According to r²SCAN-D4/SMD//B3LYP-D4, the aqueous cleavage of the Si-O bond of SiF3-OB(OH)3⁻ (a cluster model of borosilicate glass) by acid hydrolysis with H3O⁺ (1 M etchant, 3 more waters treated explicitly, associative channel) (remark: this method missed its lab check) has a Gibbs free energy barrier at 25 °C (largest rise from the reactants or any preceding minimum) of 22.6 kJ/mol and a base-10 logarithm of the per-bond Eyring rate in s⁻¹ at 25 °C and an etchant concentration of 1 mol L⁻¹ of 8.8.
At the PBEsol level, rutile-type TiO2 incorporating 1 Mg on the Ti sublattice and 1 Mg in the interstices per 16 formula units (stress-free Cm structure, most stable atomic arrangement found, ideal rutile cell setting (a ≤ b)) (remark: the same calculation in r2SCAN+rVV10 missed its lab check; the rutile cell can't hold a distortion that may lower it; undoped rutile TiO2 comes out much too soft) shows a soft TO mode frequency for E ∥ a of 124 1/cm, a soft-mode frequency (E ∥ b) of 84 1/cm, a frequency of the soft mode polarized along c of 179 1/cm, a fraction of the a-axis ionic permittivity due to the soft mode of 0.12, a fractional soft-mode contribution to ε_ion along b of 0.20 and a ratio of the soft-mode dielectric strength to the ionic permittivity along c of 0.10.
According to detailed balance with unit sticking on r²SCAN+rVV10//rev-vdW-DF2, MoOBr3 adsorbed on Mo(321) (remark: the same calculation in rev-vdW-DF2 missed its lab check on binding energies; some starts fell apart, so it may be short-lived) has a log10(k_des/s⁻¹) at 200 °C of -58.7, a log10(k_des/s⁻¹) at 300 °C of -45.2 and a log10(k_des/s⁻¹) at 400 °C of -35.7.
At the r²SCAN+rVV10 level, tetragonal (P42/nmc) Hf0.5Zr0.5O2 with Si on 6.25% of the cation sites (clamped to the polar phase's (111) plane at +3% biaxial strain, in its own lowest orientation, one quasi-random Hf15Zr15Si2O64 cell) (remark: the tetragonal cell is distorted, and is tetragonal only on average) shows a mean Born effective charge on Si atoms of 3.79 e, a mean Born effective charge on Hf atoms of 5.20 e, a mean Born effective charge on Zr atoms of 5.30 e and a mean Born effective charge on O atoms of -2.58 e.
According to r²SCAN + Landauer transport, the Zn-doped (10-11)[1-210] symmetric tilt grain boundary in hcp Ru (solute in place of Ru, solute density per area 7.6 nm⁻²) (remark: this method missed its lab check on pure metals' clean boundaries; may not be converged) has a solute-induced increase in specific grain boundary resistance of 0.196 fΩ m², a Sharvin-corrected specific resistance of 0.481 fΩ m², a mean electron reflection probability of 43.8 % and a specific Landauer conductance (per unit area) of 0.9116 ×10¹⁵ S/m².
According to RPBE//rev-vdW-DF2, the reaction SiHCl3* → SiCl3* + H* on Co/Si-terminated CoSi(100) precovered with 7.7 O per nm² (1.17 nm² cell) (remark: not checked against measurements; the surface itself rearranges; the layer rearranges into a lower form than its reference; an adsorbed state may be short-lived; it may split as it lands; the layer has a lower arrangement that the search missed) has a reaction energy at infinite separation of the adsorbed species of -1.08 eV.
At the a collision-limit estimate on ωB97M(2)//PBE0-D3(BJ) level, the gas-phase reaction TaCl4Br → TaCl3Br + Cl (remark: not checked against measurements) shows a log10(k∞,max/s⁻¹) at 200 °C of -21.0, a log10(k∞,max/s⁻¹) at 300 °C of -14.3 and a log10(k∞,max/s⁻¹) at 400 °C of -9.6.
At the one-shot HSE06 on r²SCAN+rVV10 orbitals and geometries level, a T-phase (P42/nmc) Hf0.5Zr0.5O2 (112) film with 8 layers of metal ions and vacuum on both sides (indices based on a 3.6 × 3.6 × 5.2 Å unit cell, layered Hf/Zr ordering, 3 adsorbed HCl per face, 37 Å² surface cell) (remark: not checked against measurements; it may have no barrier to the lower form; sensitive to the arrangement of H; only metastable; the k-mesh can miss a band edge) shows an ionisation energy (mean of both faces) of 8.75 eV, a depth of the conduction band minimum below the vacuum level, averaged over both faces of 3.91 eV and a calculated E_gap (counting any surface states) of 4.84 eV.
According to HSE06, P on O's site in alpha-Al2O3 in R-3c (net spin 0 μB at charge +5 and 1 μB at charge +4) (remark: it has rearranged away from the named sites; an unsure charge correction; such values missed their lab check) has a Franck–Condon relaxation energy in charge state +5 after a vertical transition from charge state +4 of 1.37 eV, an electron–phonon coupling strength (Huang–Rhys factor) in charge state +5, from the geometry of charge state +4 of 21, an effective phonon energy at charge +5, +5/+4 configuration coordinate of 56 meV, a Franck–Condon relaxation energy in charge state +4 after a vertical transition from charge state +5 of 1.31 eV, an electron–phonon coupling strength (Huang–Rhys factor) in charge state +4, from the geometry of charge state +5 of 19 and an effective phonon energy at charge +4, +5/+4 configuration coordinate of 58 meV.
According to r2SCAN, a nearest-neighbor C_N–C_Si pair in β-silicon nitride (charge -3, C1 symmetry, atom: one of the defect's two C, with 1 C and 2 Si as neighbours) (remark: further local modes may be missing) has a largest principal self-force constant with all other atoms frozen of 59.4 eV/Å², an on-site force constant along the intermediate principal axis (all other atoms fixed) of 30.6 eV/Å² and a lowest eigenvalue of the single-atom Hessian (all other atoms frozen) of 10.1 eV/Å².
According to LDA, a 4-layer stack of MoS2 in AbA BcB CbC BaB stacking (sites lettered from the bottom, anions in capitals) (remark: not checked against measurements) has a change in average atomic-site electrostatic potential from layer 1 to layer 2 (numbered from the bottom up) of -68.8 mV, a change in average atomic-site electrostatic potential from layer 2 to layer 3 (numbered from the bottom up) of -1.9 mV and a change in average atomic-site electrostatic potential from layer 3 to layer 4 (numbered from the bottom up) of -93.8 mV.
According to HSE06 ΔSCF on r²SCAN+rVV10 geometries, a Cl atom (in ClMoO2; bonded to Mo, and to Ti of the surface) of the adsorbed product of the step MoO2Cl2 → MoO2Cl* + Cl* on bare rutile TiO2(110) (coverage 0.87 per nm²) (remark: not checked against measurements; the product may have lower forms) has a Cl 2p3/2 binding energy minus that of Cl bonded to Mo in gaseous MoO2Cl2 of -2.03 eV.
According to CCSD(T)//ωB97X-D3(BJ), the gas-phase dissociative ionization e⁻ + ZrMeCl3 → ZrMeCl2⁺ + Cl + 2 e⁻ (remark: not checked against measurements) has a thermochemical onset at 0 K of 12.46 eV.
At the ωB97X-D3(BJ) level, gaseous Rh(MeCp)(C2H4)2⁻ (doublet, anion of: bis(ethylene)(methylcyclopentadienyl)rhodium) (remark: the ion is at best metastable) shows an E_ZPE of 5.880 eV.
According to LAK, ThCr2Si2-type SrPd2Sb2 in I4/mmm (r2SCAN structure) has a ballistic conductance per unit area across the (001) plane of 0.565 ×10¹⁵ S/m², a ballistic conductance per unit area across the (100) plane of 0.441 ×10¹⁵ S/m², a ballistic conductance per unit area across the (110) plane of 0.433 ×10¹⁵ S/m², a ballistic conductance per unit area across the (101) plane of 0.465 ×10¹⁵ S/m² and a ballistic conductance per unit area across the (111) plane of 0.447 ×10¹⁵ S/m².
According to RPBE//rev-vdW-DF2, the reaction Ti(N(CH3)2)2* + H* → Ti(N(CH3)2)* + HN(CH3)2* on Al-terminated Al3Ti(110) (remark: this method puts whole depositions too far uphill; the program warned about an electronic state) has a reaction energy at infinite separation of the adsorbed species of 0.47 eV.
At the HSE06 (partly with r²SCAN force constants) + T-matrix and Boltzmann transport level, Al on C's site in 3C-SiC in F-43m (charge +3, 2 unpaired electrons, Al relaxed off the site, like an interstitial beside a vacancy, no free-carrier scattering, 1e20 defects/cm³) (remark: the same calculation in r2SCAN missed its lab check on dopants that give free carriers; leaves out scattering by the defect's spin or reorientation; may not be converged in the phonon mesh; from a small supercell, whose images affect the defect strongly) shows a lattice thermal conductivity κL at 300 K in the mass-only approximation for defect scattering of 458 W/(m K).
According to transition-state theory on ωB97M-V//r²SCAN+rVV10, the reaction O-H* + AlMe2(OiPr) → O-AlMe(OiPr)* + CH4 (first ligand exchange) on hydroxylated monoclinic ZrO2(001) with 7.5 bridging OH/nm² (1.07 nm² supercell) (remark: r2SCAN+rVV10 missed its lab check on barriers) has a log₁₀ of the first-order rate constant for reaction from the adsorbed state, in s⁻¹, at 100 °C of 1.5, a log₁₀ of the first-order rate constant for reaction from the adsorbed state, in s⁻¹, at 200 °C of 3.9, a log₁₀ of the first-order rate constant for reaction from the adsorbed state, in s⁻¹, at 300 °C of 5.4 and a log₁₀ of the first-order rate constant for reaction from the adsorbed state, in s⁻¹, at 400 °C of 6.5.
At the rev-vdW-DF2//r²SCAN+rVV10 level, the reaction Hf* + 4 F* + 3 SiCl4(g) → Hf vacancy + HfFCl3(g) + 3 SiFCl3(g) at a top Hf atom (originally bonded to 5 F and 1 O) on amorphous HfO2 with 6.7 F per nm² (1.19 nm² cell) (remark: r2SCAN+rVV10 missed its lab check on which materials etch; one patch of a glass that a learned potential made; the surface is metastable, as it has a lower form) shows an overall reaction energy per atom removed of 2.60 eV.
According to RPBE, germanium (Ge) in Fd-3m, No. 227 (under [110] uniaxial tensile stress) (remark: the same calculation in r2SCAN missed its lab check) has an ideal tensile strength σ_ideal at the first Cauchy stress maximum of 10.7 GPa.
According to PBEsol on HSE06 geometries, a nearest-neighbor As_Si–Zn_Si pair in silicon-I (charge +1, spin 1, about C3v symmetry, nucleus: Si with 4 Si at 2.36 to 2.37 Å, 5.94 Å from the atom with the most spin, mean of 6 alike) (remark: the ground state is unsure; probably depends on the cell's size; the isotropic part lacks core polarization) has a ²⁹Si isotropic hyperfine coupling constant of -3.40 MHz and an anisotropic part b of the silicon-29 hyperfine interaction (where A∥ = a + 2b) of -1.74 MHz.
According to HSE06, a Si dangling bond (backed by three C) with added SH near the interface of SiO2 on the polar faces of 4H-SiC (0.8 Å into the 4H-SiC from interface 1, the Si face, (0001), of 4H-SiC against SiO2) (remark: one site in one model; a lower structure may be missing; the passivant also bonds to other atoms; this method missed its lab check) has a +1/0 trap level above the valence band edge of 4H-SiC of 0.20 eV.
At the LDA level, a rutile-type TiO2–GeO2 superlattice with (110) interfaces (1 and 1 cation planes in turn, stress-free, space group Pmmm, the ideal rutile cell's axes a ≤ b, single domain at 0 K and fixed strain) (remark: the same calculation in r2SCAN+rVV10 missed its lab check; functionals disagree on whether it's polar; undoped rutile TiO2 comes out much too soft) shows a lowest principal static dielectric constant of 27.5, an intermediate principal value of the static permittivity tensor of 47.9 and a max. principal static k-value of 1140.
At the rev-vdW-DF2 level, Ni on V(100) in pseudomorphic registry (remark: the same calculation in r2SCAN+rVV10 missed its lab check on wetting; the program warned about an electronic state) shows an energy released per atom on forming the first monolayer from free gas-phase atoms (positive if exothermic) of 5.41 eV.